Computed values

With TASK, we obtain for V_O with added N near the a-Al2O3/a-In3GaZn2O8 interface (at a depth of 0.6 Å in amorphous In3GaZn2O8 from interface 2) (remark: one site in one model; the glass itself may hold the carrier; the same calculation in HSE06 missed its lab check) a transition level above valence band of amorphous In3GaZn2O8 (+1/0) of 0.47 eV. Calculations on oxygen vacancy near the a-HfO2/a-In3GaZn2O8 interface (at a depth of 6.4 Å in amorphous In3GaZn2O8 from interface 1) with TASK (remark: one site in one model; a metastable level in HSE06; the same calculation in HSE06 missed its lab check) yield a transition level above valence band of amorphous In3GaZn2O8 (+1/0) of 1.00 eV.